Computed values

TiBrI₂ (Ama2, #40), +3% strain applied along the [010] axis by HSE06+D3(BJ) (remark: doubtful) -> calculated E_g 0.83 eV
NbCo4Al3 (I4/mmm), +2% biaxial strain in the (001) plane by SCAN+rVV10 -> net magnetic moment μ 0.30 μB/atom
CaB₂Se₄ (Cccm, #66) by LAK -> atomic volume 21.8 Å3/atom
Ca₄ZnSn₂ (R3̄m, #166) by r2SCAN -> atomic volume 30.7 Å3/atom
LaAlSi2 (P-3m1) by HSE06 -> calculated E_g 0.00 eV
MnAu₄CuGa₂ (P4/mmm, #123) by SCAN (remark: not the ground state) -> net magnetic moment μ 0.51 μB/atom
Cr3Pd7 (C2/m), no spin by r2SCAN -> calculated E_g 0.00 eV
Cr₂Ir (Fd3̄m, #227), biaxial ε_∥ = +1%, (001) plane by PBEsol -> mean density of states in a window of roughly ±0.2 eV centred on E_F 0.777 states/eV per atom, total energy per atom referenced to zero strain 3.785 meV per atom, average of the two in-plane principal stresses (tension taken as positive) 4.927 GPa
C₁₄H₁₆N₂Se₆ (P1̄, #2), P = 4 GPa by LAK -> calculated E_g 0.94 eV
W₂Nb₂C₃ (C2/m, #12) by r2SCAN -> atomic volume 12.0 Å3/atom
CTe₂ (Pbcn, #60), biaxial ε_∥ = +1.2%, (001) plane by PET-OMAD-S+D3(BJ) (machine-learned potential) -> average of the two in-plane principal stresses (tension taken as positive) 0.419 GPa
V9Re4 (R-3m) by PET-OMat-S (machine-learned potential) (remark: without LO-TO splitting) -> highest Γ-point phonon frequency 425 cm⁻¹
RuPtP (F-43m), +1% biaxial strain in the (110) plane by HSE06 -> calculated E_g 0.00 eV
La2PdP2 (P63/mmc), at 1.5 GPa by TASK -> mean density of states in a window of roughly ±0.2 eV centred on E_F 0.163 states/eV per atom
orthorhombic tridymite (SiO2) (C2221), +1.8% shear strain between [001] and [100] by r2SCAN -> total energy per atom referenced to zero strain 0.590 meV per atom, shear stress τ 0.493 GPa
SrCaAu₂F₈ (I422, #97) by SevenNet-0 (machine-learned potential) -> atomic volume 15.7 Å3/atom
Ti₃Ag (Pm3̄m, #221) by r2SCAN+rVV10 -> ΔH_f 0.11 eV atom⁻¹
Cu₂ZnSnO₄ (P1̄, #2), P1̄ ordering by PBEsol (remark: doubtful) -> hole eff. mass (directional harmonic avg.) 2.454 m_0
WMo₂Se₄Te₂ (P3m1, #156) by HSE06+D3 -> lattice parameter along the a axis 3.334 angstrom, c-axis lattice parameter 20.78 angstrom, density ρ 7.860 g/cm^3, mean distance to the closest neighbouring atom 2.574 angstrom, shortest bond length from Te to its first coordination sphere 2.671 angstrom, longest Te–X distance (X = first-shell neighbor) 2.671 angstrom
UAl₂ (Fd3̄m, #227), +3% axial strain along [001] at fixed cross-section by PBEsol -> net magnetic moment μ 0.82 μB/atom
Mg₅S₂SeTe₂ (Cm, #8) by PET-OMAD-S (machine-learned potential) -> atomic volume 27.1 Å3/atom
Sn₂Se₃ (R3̄m, #166) by r2SCAN+rVV10 -> bulk modulus B_0 31 GPa
HfMn3Zn8 (P3m1) by MS1 -> net magnetic moment μ 0.84 μB/atom
Ba6SnSiO2 (P4/mmm) by r2SCAN -> density ρ 5.246 g/cm^3, mean distance to the closest neighbouring atom 2.928 angstrom, lattice parameter along the a axis 7.660 angstrom, c-axis lattice parameter 5.410 angstrom, average of the 2 shortest interatomic distances from the Ba site 2.707 angstrom
YCoFeGe₂ (I4̄m2, #119) by PBEsol -> atomic volume 15.4 Å3/atom
C₁₆H₂₂O₈ (P1̄, #2), P = 2 GPa by LDA -> hole eff. mass (directional harmonic avg.) 1.998 m_0
FeCuSi (Cmcm, #63), P = 8 GPa by PBEsol -> lattice parameter along the a axis 3.884 angstrom, unit cell dimension b 6.731 angstrom, c-axis lattice parameter 4.906 angstrom, density ρ 7.637 g/cm^3, mean distance to the closest neighbouring atom 2.312 angstrom, shortest bond length from Fe to its first coordination sphere 2.453 angstrom
RbKC2O2 (Cmcm) by r2SCAN -> electron effective mass m* 0.64 m_0
La₂FeRu₂Ni (C2/m, #12) by PBEsol -> atomic volume 17.2 Å3/atom
CaNi₄Ga₃ (R3̄m, #166) by MACE-MPA-0 (machine-learned potential) (remark: without LO-TO splitting) -> highest Γ-point phonon frequency 270 cm⁻¹
Zr2MnRh (Immm) by r2SCAN -> density ρ 8.385 g/cm^3, mean distance to the closest neighbouring atom 2.776 angstrom, lattice parameter along the a axis 6.448 angstrom, unit cell dimension b 6.482 angstrom, c-axis lattice parameter 12.90 angstrom
Mg₄SiGeO₈ (F4̄3m, #216), (001) biaxial strain, ε_∥ = +1.5%, ε_⊥ = 0 by PET-OMAD-S (machine-learned potential) -> total energy per atom referenced to zero strain 5.198 meV per atom, average of the two in-plane principal stresses (tension taken as positive) 5.507 GPa